When a neutral nickel vacancy defect in ScIrNiIn (F$\bar{4}$3m) (32-atom host supercell, chemical potentials taken from the elemental phases) is calculated with r²SCAN, the formation energy E$_{f}$ is 0.11 eV.